Calculated properties

formula	system	experiment	functional	computed energy band gap [eV]
cubic perovskite SnCaO3	cell parameters taken from PbSnO3	unstrained SnCaO3 (orthorhombic perovskite, Pnma): band gap = 4.4 eV	GW (G0W0@PBE)	2.92